First-principles data

* hydroxylated (101) face of α-cristobalite SiO₂ with 4.9 OH nm⁻² present as single silanols, band of the Hf-Cl stretch of Cl bonded to Hf (2 modes per cell) at the reacting site after the step O-HfCl3* + H2S → O-HfCl2(SH)* + HCl (earlier: HfCl4 binds at O-H and loses Cl as HCl), 1.6 nm² surface cell: r²SCAN+rVV10 (remark: the product may have lower forms) ⟨d⟩ of the stretching bonds 2.344 Å, Cartesian interatomic force constant along the bond 13.0 eV/Å²
* Si(001)-(2×1) surface terminated with hydrogen except at the reaction site, band of the antisymmetric Si-H stretch of SiH3 bonded to Ge (2 modes per cell) at the reacting site after the step Si2H6(g) → SiH3* + SiH3* (at the two atoms of one dimer (bare Si and bare Ge)), 2.4 nm² surface cell: PBEsol (remark: the product may have lower forms) ⟨d⟩ of the stretching bonds 1.499 Å